Calculated properties

| crystal | symmetry | theory | result |
|---|---|---|---|
| Au5In2 | C2/m, #12 | r²SCAN | absorptive part of the interband relative permittivity at 3 eV 6.0; absorptive part of the interband relative permittivity at 5 eV 4.5 |
| CuAu4Si | P-1 | r²SCAN | 24 component of the elastic stiffness tensor in Voigt notation 5.5 GPa; 25 component of the elastic stiffness tensor in Voigt notation 0.9 GPa; 26 component of the elastic stiffness tensor in Voigt notation -14.9 GPa; 34 component of the elastic stiffness tensor in Voigt notation -11.7 GPa; 35 component of the elastic stiffness tensor in Voigt notation 5.6 GPa; 36 component of the elastic stiffness tensor in Voigt notation -13.2 GPa |
| KH | Fm-3m | HSE | computed smallest direct gap 4.50 eV; computed E_g (with SOC) 4.50 eV |
| BaBi2Ga2O7 | C2, #5 | r²SCAN | 44 component of the elastic stiffness tensor in Voigt notation 20.1 GPa; 55 component of the elastic stiffness tensor in Voigt notation 20.0 GPa; 66 component of the elastic stiffness tensor in Voigt notation 27.9 GPa; 15 component of the elastic stiffness tensor in Voigt notation 8.9 GPa; 25 component of the elastic stiffness tensor in Voigt notation 1.1 GPa; 35 component of the elastic stiffness tensor in Voigt notation 5.0 GPa |